How well do first-principles methods describe K3Ge(OH)S3·H2O (P-1)?

Band gap: experiment: 3.7 eV (triclinic) | calculated: HSE06 4.39 eV; r2SCAN+rVV10 3.68 eV; r2SCAN 3.63 eV